Relaxed structures from a DFT study of Ag on Zn's site next to Li on Zn's site in ZnO (P63mc)

They can include metastable forms and reference structures, such as a clean host or a free molecule. Learned potentials proposed many of the starting structures, and made any amorphous part.

A periodic cell (AgLiO150Zn148, charge -2), relaxed in HSE06:
300
Lattice="16.2469 0 0 -8.1234 14.0702 0 0 0 15.663" pbc="T T T"
Zn -0.001 1.875 0.002
Zn 3.249 1.875 0.002
Zn 1.624 4.69 0.005
Zn 0 7.504 0.004
Zn 3.249 7.504 0.004
Zn -4.874 10.317 0.003
Zn -1.625 10.317 0.002
Zn 1.624 10.319 -0.001
Zn 4.873 10.317 0.002
Zn 8.122 10.317 0.003
Zn -6.499 13.131 0.006
Zn -3.249 13.131 -0.002
Zn 6.497 13.131 -0.002
O 9.748 1.874 1.912
O 8.121 4.691 1.933
O 11.375 4.692 1.933
O 0.002 1.875 1.987
O 3.247 1.875 1.987
O 6.486 1.872 1.957
O 13.01 1.872 1.957
O -1.616 4.695 1.978
O 1.624 4.69 1.99
O 4.864 4.696 1.978
O -3.241 7.508 1.98
O 0.001 7.504 1.989
O 3.247 7.504 1.989
O 6.49 7.508 1.98
O 9.748 7.514 1.971
O -4.874 10.319 1.989
O -1.625 10.316 1.987
O 1.624 10.314 1.985
O 4.874 10.316 1.987
O 8.123 10.319 1.989
O -6.499 13.131 1.992
O -3.251 13.13 1.985
O -0.001 13.117 1.963
O 3.249 13.117 1.963
O 6.5 13.13 1.985
Zn 1.624 0.939 2.617
Zn 4.879 0.939 2.612
Zn 8.128 0.941 2.552
Zn 11.367 0.941 2.552
Zn 14.616 0.939 2.612
Zn 9.748 3.746 2.553
Zn -0.004 3.752 2.616
Zn 3.252 3.752 2.616
Zn 6.505 3.75 2.573
Zn 12.99 3.75 2.574
Zn -1.627 6.564 2.617
Zn 1.624 6.565 2.617
Zn 4.875 6.564 2.617
Zn 8.125 6.557 2.579
Zn 11.371 6.557 2.579
Zn -3.25 9.377 2.617
Zn 0 9.381 2.616
Zn 3.249 9.381 2.616
Zn 6.498 9.377 2.617
Zn 9.748 9.376 2.617
Zn -4.872 12.194 2.617
Zn -1.62 12.197 2.611
Zn 1.624 12.198 2.607
Zn 4.869 12.197 2.611
Zn 8.12 12.194 2.617
O 8.103 0.929 4.523
O 11.392 0.929 4.523
O 6.487 3.74 4.547
O 9.748 3.75 4.531
O 13.008 3.74 4.547
O 1.624 0.938 4.601
O 4.87 0.935 4.593
O 14.626 0.935 4.593
O 0 3.751 4.597
O 3.248 3.751 4.597
O -1.627 6.564 4.598
O 1.624 6.567 4.601
O 4.875 6.564 4.598
O 8.126 6.581 4.552
O 11.369 6.581 4.552
O -3.249 9.381 4.598
O 0.001 9.379 4.599
O 3.248 9.379 4.599
O 6.498 9.381 4.598
O 9.748 9.386 4.599
O -4.874 12.195 4.601
O -1.626 12.193 4.591
O 1.624 12.197 4.587
O 4.874 12.193 4.591
O 8.122 12.195 4.601
Zn -0.006 1.876 5.227
Zn 3.255 1.876 5.227
Zn 6.516 1.877 5.21
Zn 9.748 1.868 5.165
Zn 12.979 1.877 5.21
Zn -1.644 4.68 5.226
Zn 1.624 4.687 5.226
Zn 4.893 4.68 5.226
Zn 8.129 4.683 5.193
Zn 11.366 4.683 5.193
Zn -3.265 7.493 5.227
Zn -0.006 7.502 5.228
Zn 3.254 7.502 5.228
Zn 6.513 7.493 5.227
Zn 9.748 7.491 5.213
Zn -4.873 10.316 5.227
Zn -1.625 10.322 5.226
Zn 1.624 10.33 5.226
Zn 4.873 10.322 5.226
Zn 8.121 10.316 5.227
Zn -6.499 13.132 5.226
Zn -3.243 13.134 5.226
Zn 6.491 13.134 5.226
Zn 0.004 13.156 5.225
Zn 3.245 13.156 5.225
O 9.748 1.607 7.056
O 7.924 4.805 7.097
O 11.57 4.805 7.098
O 0.003 1.868 7.211
O 3.246 1.868 7.211
O 6.492 1.869 7.187
O 13.003 1.869 7.187
O -1.585 4.688 7.203
O 1.624 4.69 7.208
O 4.834 4.688 7.203
O -3.231 7.54 7.205
O 0.001 7.505 7.211
O 3.247 7.505 7.211
O 6.479 7.54 7.205
O 9.748 7.518 7.198
O -4.877 10.327 7.212
O -1.625 10.318 7.207
O 1.624 10.314 7.207
O 4.873 10.318 7.207
O 8.125 10.327 7.212
O -6.499 13.132 7.21
O -3.256 13.131 7.21
O -0.021 13.095 7.194
O 3.27 13.095 7.194
O 6.504 13.131 7.21
Zn 1.624 0.936 7.838
Zn 4.889 0.943 7.837
Zn 14.606 0.943 7.837
Zn 0.007 3.745 7.836
Zn 3.242 3.745 7.836
Zn 6.498 3.748 7.824
Zn 12.998 3.748 7.824
Zn -1.637 6.558 7.822
Zn 1.624 6.565 7.831
Zn 4.885 6.558 7.822
Zn 8.118 6.565 7.825
Zn 11.377 6.565 7.825
Zn -3.248 9.392 7.838
Zn 0 9.383 7.831
Zn 3.249 9.383 7.831
Zn 6.496 9.392 7.838
Zn 9.748 9.377 7.835
Zn -4.874 12.199 7.839
Zn -1.626 12.195 7.841
Zn 1.624 12.214 7.822
Zn 4.874 12.195 7.841
Zn 8.122 12.199 7.839
Zn 8.14 0.936 7.868
Zn 11.355 0.936 7.868
Ag 9.747 3.676 8.062
O 1.624 0.937 9.824
O 4.87 0.943 9.821
O 8.104 0.919 9.812
O 11.391 0.919 9.813
O 14.626 0.943 9.821
O 0.009 3.75 9.823
O 3.239 3.75 9.823
O 6.476 3.758 9.814
O 13.019 3.758 9.814
O -1.62 6.568 9.815
O 1.624 6.565 9.82
O 4.869 6.568 9.815
O 8.112 6.578 9.816
O 11.383 6.578 9.816
O -3.249 9.387 9.825
O 0 9.376 9.819
O 3.249 9.376 9.819
O 6.497 9.387 9.825
O 9.748 9.38 9.823
O -4.875 12.197 9.825
O -1.63 12.184 9.825
O 1.624 12.182 9.811
O 4.879 12.184 9.825
O 8.124 12.197 9.825
O 9.748 3.729 10.296
Zn -0.007 1.875 10.442
Zn 3.256 1.875 10.442
Zn 6.549 1.874 10.426
Zn 12.946 1.874 10.426
Zn -1.623 4.688 10.438
Zn 1.624 4.691 10.446
Zn 4.871 4.688 10.438
Zn -3.248 7.504 10.437
Zn -0.001 7.503 10.439
Zn 3.25 7.503 10.439
Zn 6.497 7.504 10.437
Zn 9.748 7.485 10.434
Zn -4.875 10.318 10.442
Zn -1.62 10.321 10.445
Zn 1.624 10.325 10.437
Zn 4.869 10.321 10.445
Zn 8.123 10.318 10.442
Zn -6.499 13.134 10.446
Zn -3.239 13.141 10.437
Zn 6.488 13.141 10.437
Zn 0.011 13.166 10.426
Zn 3.237 13.166 10.426
Li 9.748 1.842 10.508
Zn 8.114 4.683 10.457
Zn 11.382 4.683 10.457
O 0.007 1.875 12.432
O 3.241 1.875 12.432
O 6.481 1.873 12.428
O 13.015 1.873 12.428
O -1.605 4.694 12.428
O 1.624 4.693 12.434
O 4.853 4.694 12.428
O -3.24 7.517 12.427
O 0.003 7.504 12.429
O 3.246 7.504 12.429
O 6.488 7.517 12.427
O 9.748 7.515 12.427
O -4.875 10.322 12.431
O -1.625 10.311 12.433
O 1.624 10.308 12.427
O 4.873 10.311 12.433
O 8.123 10.322 12.431
O -6.499 13.131 12.434
O -3.257 13.127 12.428
O -0.011 13.106 12.425
O 3.259 13.106 12.425
O 6.505 13.127 12.428
O 9.748 1.815 12.502
O 8.066 4.724 12.479
O 11.429 4.724 12.478
Zn 9.748 3.718 12.845
Zn 4.874 0.936 13.041
Zn 8.13 0.935 13.017
Zn 11.365 0.935 13.017
Zn 14.622 0.936 13.041
Zn 6.484 3.744 13.048
Zn 13.011 3.744 13.048
Zn -1.627 6.565 13.045
Zn 4.875 6.565 13.045
Zn 9.748 9.382 13.048
Zn -1.627 12.192 13.044
Zn 1.624 12.198 13.032
Zn 4.875 12.192 13.044
Zn 1.624 0.936 13.056
Zn 0.003 3.749 13.053
Zn 3.245 3.749 13.053
Zn 1.624 6.567 13.053
Zn 8.12 6.578 13.053
Zn 11.375 6.578 13.053
Zn -3.25 9.383 13.053
Zn 0.001 9.38 13.051
Zn 3.248 9.38 13.051
Zn 6.498 9.383 13.053
Zn -4.874 12.194 13.055
Zn 8.123 12.194 13.055
O 1.624 0.935 15.044
O 4.859 0.93 15.031
O 8.102 0.921 15.03
O 11.393 0.921 15.03
O 14.636 0.93 15.031
O 6.48 3.749 15.039
O 13.016 3.749 15.039
O 0.006 3.75 15.041
O 3.243 3.75 15.041
O 9.748 3.76 14.956
O -1.619 6.569 15.034
O 1.624 6.566 15.042
O 4.868 6.569 15.034
O 8.119 6.585 15.042
O 11.377 6.585 15.042
O -3.25 9.384 15.04
O -0.001 9.377 15.041
O 3.249 9.377 15.041
O 6.498 9.384 15.04
O 9.748 9.39 15.036
O -4.877 12.193 15.043
O -1.634 12.185 15.035
O 1.624 12.182 15.025
O 4.882 12.185 15.035
O 8.126 12.193 15.043
Zn 6.495 1.87 15.637
Zn 9.748 1.89 15.559
Zn 13.001 1.87 15.637
Zn 8.141 4.678 15.594
Zn 11.354 4.678 15.594
Zn 0 13.128 15.641
Zn 3.248 13.128 15.641
Zn -1.622 4.692 15.658
Zn 4.871 4.692 15.658
Zn -3.245 7.504 15.66
Zn 6.494 7.504 15.66
Zn 9.748 7.509 15.653

A periodic cell (AgLiO150Zn148, net moment 2 μB), relaxed in DD-r2SCAN (23.1% exact exchange):
300
Lattice="16.1289 0 0 -8.0644 13.968 0 0 0 15.5288" pbc="T T T"
Zn -0.012 1.869 0.003
Zn 3.225 1.851 0.001
Zn 6.462 1.869 0.003
Zn -1.621 4.666 -0.001
Zn 8.071 4.666 -0.001
Zn -3.24 7.486 -0.001
Zn 9.69 7.486 -0.001
Li -4.839 10.164 0.024
Zn -1.643 10.223 0.012
Zn 1.611 10.236 0.002
Zn 4.839 10.236 0.002
Zn 8.093 10.223 0.012
Zn -6.506 13.041 0.014
Zn -3.172 13.041 0.015
Zn 0.021 13.038 0.012
Zn 3.225 13.04 0.005
Zn 6.429 13.038 0.012
O 0 1.861 1.971
O 3.225 1.857 1.969
O 6.45 1.861 1.971
O 9.677 1.864 1.967
O 12.902 1.864 1.967
O -1.612 4.655 1.969
O 1.614 4.65 1.966
O 4.836 4.65 1.966
O 8.062 4.655 1.969
O 11.29 4.655 1.968
O -3.224 7.448 1.974
O 0.003 7.445 1.966
O 3.225 7.444 1.967
O 6.447 7.445 1.966
O 9.674 7.448 1.974
O -1.605 10.244 1.983
O 1.615 10.241 1.972
O 4.835 10.241 1.972
O 8.055 10.244 1.983
O -4.839 10.253 1.967
O -6.455 13.041 1.968
O -3.223 13.041 1.968
O 0.003 13.039 1.979
O 3.225 13.039 1.974
O 6.448 13.039 1.979
Zn 1.612 0.931 2.593
Zn 4.838 0.931 2.593
Zn 8.066 0.935 2.588
Zn 11.29 0.934 2.586
Zn 14.513 0.935 2.588
Zn -0.001 3.726 2.586
Zn 3.225 3.721 2.585
Zn 6.452 3.726 2.586
Zn 9.677 3.728 2.584
Zn 12.902 3.728 2.584
Zn -1.616 6.523 2.581
Zn 1.612 6.514 2.583
Zn 4.838 6.514 2.583
Zn 8.066 6.523 2.581
Zn 11.29 6.524 2.578
Zn -3.256 9.33 2.555
Zn 0 9.306 2.583
Zn 3.225 9.305 2.586
Zn 6.45 9.306 2.583
Zn 9.707 9.33 2.555
Zn -4.839 12.074 2.569
Zn -1.612 12.1 2.59
Zn 1.615 12.101 2.588
Zn 4.836 12.101 2.588
Zn 8.062 12.1 2.59
O 1.611 0.932 4.563
O 4.84 0.932 4.563
O 8.066 0.934 4.558
O 11.29 0.932 4.556
O 14.513 0.934 4.558
O 0 3.725 4.557
O 3.225 3.722 4.557
O 6.45 3.725 4.557
O 9.677 3.725 4.555
O 12.902 3.725 4.555
O -1.611 6.517 4.554
O 1.614 6.514 4.555
O 4.836 6.514 4.555
O 8.061 6.517 4.554
O 11.29 6.517 4.553
O -3.227 9.315 4.552
O 0.005 9.308 4.556
O 3.225 9.307 4.557
O 6.445 9.308 4.556
O 9.677 9.315 4.552
O -4.839 12.117 4.558
O -1.613 12.111 4.562
O 1.614 12.104 4.558
O 4.836 12.104 4.558
O 8.064 12.111 4.562
Zn -0.004 1.864 5.173
Zn 3.225 1.862 5.175
Zn 6.454 1.864 5.173
Zn 9.679 1.865 5.173
Zn 12.9 1.865 5.173
Zn -1.615 4.658 5.169
Zn 1.613 4.654 5.173
Zn 4.838 4.654 5.173
Zn 8.065 4.658 5.169
Zn 11.29 4.659 5.168
Zn 0.001 7.447 5.169
Zn 3.225 7.446 5.172
Zn 6.449 7.447 5.169
Zn -3.226 7.454 5.155
Zn 9.677 7.454 5.155
Zn -4.839 10.248 5.157
Zn -1.613 10.238 5.154
Zn 1.614 10.24 5.171
Zn 4.836 10.24 5.171
Zn 8.063 10.238 5.154
Zn -6.45 13.036 5.177
Zn -3.229 13.036 5.177
Zn 0.003 13.039 5.168
Zn 3.225 13.038 5.171
Zn 6.447 13.039 5.168
O -0.005 1.865 7.146
O 3.225 1.862 7.148
O 6.455 1.865 7.146
O 9.678 1.866 7.144
O 12.901 1.866 7.144
O -1.615 4.658 7.141
O 1.613 4.653 7.146
O 4.837 4.653 7.146
O 8.065 4.658 7.141
O 11.29 4.658 7.141
O 0.002 7.446 7.142
O 3.225 7.445 7.144
O 6.448 7.446 7.142
O -3.226 7.451 7.133
O 9.676 7.451 7.133
O -1.606 10.241 7.131
O 1.615 10.241 7.142
O 4.835 10.241 7.142
O 8.056 10.241 7.131
O -4.839 10.257 7.149
O 0.007 13.041 7.139
O 3.225 13.04 7.141
O 6.443 13.041 7.139
O -6.454 13.039 7.157
O -3.225 13.039 7.157
Zn 11.29 6.522 7.748
Zn -3.22 9.312 7.732
Zn 9.67 9.312 7.732
Zn -1.6 12.1 7.74
Zn 8.05 12.1 7.74
Zn 1.608 0.939 7.756
Zn 4.843 0.939 7.756
Zn 8.069 0.933 7.758
Zn 11.29 0.933 7.759
Zn 14.51 0.933 7.758
Zn -0.004 3.729 7.758
Zn 3.225 3.725 7.765
Zn 6.454 3.729 7.759
Zn 9.678 3.728 7.758
Zn 12.901 3.728 7.758
Zn -1.615 6.521 7.752
Zn 1.612 6.516 7.76
Zn 4.838 6.516 7.76
Zn 8.065 6.521 7.752
Zn 0.003 9.308 7.754
Zn 3.225 9.308 7.76
Zn 6.447 9.308 7.754
Zn -4.839 12.116 7.767
Zn 1.616 12.103 7.755
Zn 4.834 12.103 7.755
O 1.605 0.942 9.732
O 4.846 0.942 9.732
O 8.069 0.932 9.73
O 11.29 0.933 9.73
O 14.51 0.932 9.73
O -0.005 3.731 9.73
O 3.225 3.718 9.739
O 6.456 3.731 9.73
O 9.679 3.73 9.729
O 12.9 3.73 9.729
O -1.616 6.525 9.725
O 1.613 6.512 9.732
O 4.838 6.512 9.732
O 8.066 6.525 9.725
O 11.29 6.528 9.721
O -3.222 9.32 9.712
O 0.004 9.306 9.726
O 3.225 9.304 9.731
O 6.446 9.306 9.726
O 9.672 9.32 9.712
O -1.589 12.096 9.712
O 1.62 12.098 9.725
O 4.83 12.098 9.725
O 8.039 12.096 9.712
O -4.839 12.134 9.773
Zn -0.015 1.873 10.346
Zn 3.225 1.857 10.35
Zn 6.465 1.872 10.346
Zn 9.681 1.869 10.348
Zn 12.898 1.869 10.348
Zn -1.619 4.665 10.345
Zn 1.611 4.653 10.35
Zn 4.839 4.653 10.35
Zn 8.069 4.665 10.345
Zn 11.29 4.667 10.344
Zn 0 7.446 10.347
Zn 3.225 7.444 10.349
Zn 6.45 7.446 10.347
Zn -3.227 7.457 10.339
Zn 9.677 7.457 10.339
Zn -4.839 10.24 10.267
Zn -1.604 10.238 10.343
Zn 1.615 10.239 10.347
Zn 4.835 10.239 10.347
Zn 8.054 10.238 10.343
Zn -6.503 13.049 10.314
Zn -3.176 13.049 10.314
Zn 0.016 13.036 10.344
Zn 3.225 13.038 10.344
Zn 6.434 13.036 10.344
O 3.225 1.824 12.328
O -0.027 1.884 12.317
O 6.477 1.883 12.317
O 9.684 1.876 12.318
O 12.895 1.876 12.318
O 1.615 4.642 12.322
O 4.836 4.642 12.322
O -1.623 4.67 12.316
O 8.073 4.67 12.316
O 11.29 4.672 12.314
O 0 7.44 12.319
O 3.225 7.437 12.32
O 6.45 7.44 12.319
O -3.232 7.467 12.307
O 9.682 7.467 12.307
O -4.839 10.175 12.268
O -1.6 10.233 12.311
O 1.617 10.234 12.319
O 4.834 10.234 12.319
O 8.051 10.233 12.311
O 0.058 13.045 12.312
O 3.225 13.045 12.313
O 6.392 13.045 12.312
O -6.664 13.082 12.291
O -3.016 13.081 12.291
Zn 8.081 0.933 12.937
Zn 11.29 0.936 12.936
Zn 14.498 0.933 12.937
Zn 1.57 0.965 12.947
Zn 4.879 0.964 12.947
Zn -0.016 3.744 12.941
Zn 3.225 3.708 12.937
Zn 6.466 3.743 12.941
Zn 9.683 3.736 12.937
Zn 12.896 3.736 12.937
Zn -1.624 6.529 12.943
Zn 1.612 6.508 12.938
Zn 4.838 6.508 12.938
Zn 8.074 6.529 12.943
Zn 11.29 6.531 12.943
Zn 0.01 9.296 12.946
Zn 3.225 9.297 12.94
Zn 6.44 9.297 12.946
Zn 1.642 12.093 12.944
Zn 4.808 12.093 12.944
Ag -4.84 12.195 12.858
Zn -3.186 9.3 13
Zn 9.636 9.3 13
Zn -1.498 12.069 12.965
Zn 7.948 12.069 12.965
O 1.603 0.929 14.909
O 4.847 0.929 14.909
O 8.068 0.929 14.909
O 11.29 0.93 14.908
O 14.512 0.929 14.909
O -0.006 3.727 14.91
O 3.225 3.712 14.906
O 6.456 3.727 14.91
O 9.678 3.726 14.907
O 12.901 3.726 14.907
O -1.621 6.521 14.909
O 1.611 6.513 14.908
O 4.84 6.513 14.908
O 8.072 6.521 14.909
O 11.29 6.518 14.907
O -3.219 9.315 14.912
O 0.001 9.312 14.912
O 3.225 9.306 14.909
O 6.449 9.313 14.911
O 9.669 9.315 14.912
O -1.586 12.1 14.922
O 1.621 12.1 14.913
O 4.829 12.1 14.913
O 8.036 12.1 14.922
O -4.839 12.14 14.975
Zn 9.68 1.867 15.525
Zn 12.899 1.867 15.525
Zn 1.613 4.651 15.525
Zn 4.837 4.651 15.525
Zn 11.29 4.666 15.526
Zn -0.008 7.449 15.523
Zn 3.225 7.443 15.525
Zn 6.458 7.449 15.523

A periodic cell (AgLiO150Zn148, charge -1, net moment 1 μB), relaxed in DD-r2SCAN (23.1% exact exchange):
300
Lattice="16.1289 0 0 -8.0644 13.968 0 0 0 15.5288" pbc="T T T"
Zn -0.019 1.889 0
Zn 3.225 1.868 -0.002
Zn 6.469 1.889 0
Zn 0.012 13.043 -0.001
Zn 3.225 13.042 0
Zn 6.438 13.043 -0.001
Zn -6.514 13.094 0.046
Zn -3.164 13.094 0.046
Li -4.839 10.22 0.071
O -3.223 7.458 1.95
O 9.673 7.458 1.95
O -0.01 1.88 1.973
O 3.225 1.878 1.974
O 6.46 1.88 1.973
O 9.679 1.869 1.969
O 12.9 1.869 1.969
O -1.617 4.663 1.967
O 1.611 4.664 1.97
O 4.839 4.664 1.97
O 8.067 4.663 1.967
O 11.29 4.66 1.96
O 0.003 7.453 1.961
O 3.225 7.453 1.968
O 6.447 7.453 1.961
O 1.617 10.249 1.967
O 4.834 10.249 1.967
O -4.839 10.255 1.994
O -1.605 10.251 1.96
O 8.055 10.251 1.96
O 0.012 13.047 1.971
O 3.225 13.044 1.972
O 6.438 13.047 1.971
O -6.482 13.071 2.015
O -3.197 13.071 2.015
Zn -3.248 9.337 2.545
Zn 9.698 9.337 2.545
Zn -4.839 12.103 2.522
Zn 8.065 0.938 2.587
Zn 11.29 0.937 2.586
Zn 14.514 0.938 2.587
Zn 1.609 0.961 2.6
Zn 4.842 0.961 2.6
Zn -0.005 3.74 2.587
Zn 3.225 3.737 2.588
Zn 6.455 3.74 2.587
Zn 9.679 3.733 2.58
Zn 12.9 3.733 2.58
Zn -1.62 6.533 2.566
Zn 1.611 6.526 2.583
Zn 4.84 6.526 2.583
Zn 8.07 6.533 2.566
Zn 11.29 6.535 2.553
Zn -0.004 9.317 2.57
Zn 3.225 9.316 2.583
Zn 6.454 9.317 2.57
Zn -1.601 12.105 2.584
Zn 1.615 12.108 2.586
Zn 4.835 12.108 2.586
Zn 8.051 12.105 2.584
O -1.607 6.516 4.541
O 8.057 6.516 4.541
O 11.29 6.513 4.529
O -3.216 9.31 4.54
O 0.009 9.311 4.544
O 6.442 9.311 4.544
O 9.667 9.31 4.54
O -4.839 12.123 4.531
O 8.066 0.936 4.559
O 11.29 0.934 4.559
O 14.513 0.936 4.559
O 1.61 0.95 4.569
O 4.84 0.95 4.569
O 0 3.729 4.559
O 3.225 3.732 4.56
O 6.451 3.729 4.559
O 9.676 3.725 4.553
O 12.903 3.725 4.553
O 1.614 6.519 4.556
O 4.836 6.519 4.556
O 3.225 9.312 4.555
O -1.602 12.111 4.556
O 1.615 12.108 4.558
O 4.835 12.108 4.558
O 8.052 12.111 4.556
Zn -3.227 7.45 5.136
Zn 9.677 7.45 5.136
Zn -1.609 10.244 5.146
Zn 8.059 10.244 5.146
Zn -4.839 10.254 5.113
Zn -6.45 13.04 5.144
Zn -3.228 13.04 5.144
Zn -0.005 1.868 5.181
Zn 3.225 1.87 5.186
Zn 6.455 1.868 5.181
Zn 9.678 1.866 5.175
Zn 12.902 1.866 5.175
Zn -1.615 4.661 5.168
Zn 1.612 4.659 5.176
Zn 4.838 4.659 5.176
Zn 8.065 4.661 5.168
Zn 11.29 4.661 5.162
Zn -0.002 7.452 5.163
Zn 3.225 7.451 5.173
Zn 6.452 7.452 5.163
Zn 1.612 10.244 5.17
Zn 4.838 10.244 5.17
Zn 0.002 13.041 5.176
Zn 3.225 13.04 5.177
Zn 6.448 13.041 5.176
O 9.676 1.86 7.146
O 12.903 1.86 7.146
O -1.611 4.649 7.139
O 8.061 4.649 7.139
O 11.29 4.648 7.134
O 1.614 4.653 7.148
O 4.836 4.653 7.148
O -3.224 7.43 7.108
O 0.002 7.447 7.136
O 3.225 7.447 7.145
O 6.449 7.447 7.136
O 9.674 7.43 7.108
O -4.839 10.24 7.101
O -1.598 10.246 7.116
O 1.615 10.242 7.141
O 4.835 10.242 7.141
O 8.048 10.246 7.116
O -6.456 13.037 7.12
O -3.222 13.037 7.12
O 0.003 13.038 7.146
O 3.225 13.036 7.147
O 6.448 13.038 7.145
O -0.001 1.86 7.151
O 3.225 1.86 7.155
O 6.451 1.86 7.151
Zn -1.614 6.516 7.75
Zn 8.064 6.516 7.75
Zn 11.29 6.517 7.74
Zn -3.217 9.303 7.689
Zn 9.667 9.303 7.689
Zn -4.839 12.106 7.722
Zn 1.613 0.919 7.766
Zn 4.837 0.919 7.766
Zn 8.063 0.929 7.768
Zn 11.29 0.93 7.764
Zn 14.516 0.929 7.768
Zn 0.001 3.721 7.766
Zn 3.225 3.72 7.771
Zn 6.45 3.721 7.766
Zn 9.676 3.724 7.759
Zn 12.903 3.724 7.759
Zn 1.611 6.517 7.762
Zn 4.839 6.517 7.762
Zn -0.001 9.311 7.755
Zn 3.225 9.31 7.762
Zn 6.451 9.311 7.755
Zn -1.619 12.103 7.75
Zn 1.611 12.103 7.763
Zn 4.839 12.103 7.763
Zn 8.069 12.103 7.75
O -3.193 9.283 9.649
O 9.643 9.283 9.649
O 1.616 0.912 9.734
O 4.834 0.912 9.734
O 8.062 0.925 9.737
O 11.29 0.929 9.734
O 14.517 0.925 9.737
O 0.003 3.713 9.735
O 3.225 3.713 9.74
O 6.447 3.713 9.735
O 9.676 3.719 9.729
O 12.903 3.719 9.729
O -1.606 6.505 9.717
O 1.614 6.511 9.732
O 4.837 6.511 9.732
O 8.056 6.505 9.717
O 11.29 6.511 9.708
O 0.005 9.304 9.724
O 3.225 9.308 9.732
O 6.445 9.304 9.724
O -4.839 12.093 9.69
O -1.617 12.097 9.717
O 1.612 12.101 9.732
O 4.839 12.101 9.732
O 8.068 12.097 9.717
Zn -4.839 10.202 10.196
Zn -1.611 4.649 10.348
Zn 8.061 4.649 10.348
Zn 11.29 4.656 10.343
Zn -3.225 7.447 10.329
Zn -0.004 7.445 10.346
Zn 3.225 7.445 10.349
Zn 6.454 7.445 10.346
Zn 9.675 7.447 10.329
Zn -1.623 10.234 10.332
Zn 8.073 10.234 10.332
Zn 3.225 13.032 10.349
Zn 0.01 1.846 10.357
Zn 3.225 1.844 10.358
Zn 6.44 1.846 10.357
Zn 9.674 1.858 10.352
Zn 12.905 1.858 10.352
Zn 1.613 4.648 10.354
Zn 4.837 4.648 10.354
Zn 1.61 10.239 10.35
Zn 4.84 10.239 10.35
Zn -6.435 13.009 10.378
Zn -3.244 13.009 10.378
Zn -0.012 13.026 10.35
Zn 6.462 13.026 10.35
O -4.839 9.983 12.1
O 0 1.862 12.325
O 3.225 1.856 12.329
O 6.45 1.862 12.325
O 9.676 1.857 12.322
O 12.904 1.857 12.322
O -1.608 4.642 12.317
O 8.058 4.642 12.317
O 11.29 4.642 12.312
O 1.615 4.654 12.324
O 4.835 4.654 12.324
O -3.21 7.399 12.29
O 0.004 7.444 12.317
O 3.225 7.446 12.32
O 6.447 7.444 12.317
O 9.66 7.399 12.29
O -1.612 10.229 12.298
O 1.613 10.236 12.32
O 4.837 10.236 12.32
O 8.062 10.229 12.298
O -6.529 13.049 12.318
O -3.15 13.049 12.318
O 0.02 13.031 12.319
O 3.225 13.035 12.318
O 6.43 13.031 12.319
Zn 1.617 0.904 12.947
Zn 4.833 0.904 12.947
Zn 8.058 0.923 12.936
Zn 11.29 0.928 12.937
Zn 14.522 0.923 12.936
Zn 0.004 3.717 12.94
Zn 3.225 3.714 12.943
Zn 6.446 3.717 12.94
Zn 9.675 3.722 12.934
Zn 12.904 3.722 12.934
Zn -1.606 6.504 12.939
Zn 1.613 6.516 12.939
Zn 4.837 6.516 12.939
Zn 8.056 6.504 12.939
Zn 11.29 6.514 12.922
Zn -3.219 9.264 12.933
Zn -0.008 9.308 12.938
Zn 3.225 9.307 12.94
Zn 6.458 9.308 12.938
Zn 9.67 9.264 12.933
Zn -1.595 12.088 12.942
Zn 1.619 12.098 12.938
Zn 4.831 12.098 12.938
Zn 8.045 12.088 12.942
Ag -4.839 11.778 13.191
O 8.071 0.939 14.91
O 11.29 0.935 14.909
O 14.508 0.939 14.91
O 1.593 0.976 14.919
O 4.857 0.975 14.919
O -0.01 3.748 14.911
O 3.225 3.739 14.914
O 6.46 3.748 14.911
O 9.679 3.73 14.906
O 12.9 3.73 14.906
O -1.623 6.532 14.907
O 1.61 6.529 14.91
O 4.841 6.529 14.91
O 8.073 6.532 14.907
O 11.29 6.524 14.892
O -3.239 9.339 14.869
O -0.007 9.326 14.907
O 3.225 9.317 14.91
O 6.457 9.326 14.907
O 9.689 9.339 14.869
O -1.597 12.122 14.917
O 1.62 12.108 14.909
O 4.83 12.108 14.909
O 8.047 12.122 14.917
O -4.839 12.257 15.152
Zn 9.68 1.871 15.525
Zn 12.899 1.871 15.525
Zn -1.626 4.678 15.523
Zn 1.61 4.666 15.526
Zn 4.841 4.666 15.526
Zn 8.076 4.678 15.523
Zn 11.29 4.675 15.515
Zn -3.246 7.513 15.497
Zn -0.012 7.464 15.516
Zn 3.225 7.455 15.525
Zn 6.462 7.464 15.516
Zn 9.696 7.513 15.497
Zn -1.664 10.244 15.508
Zn 1.605 10.245 15.523
Zn 4.845 10.245 15.523
Zn 8.114 10.244 15.508
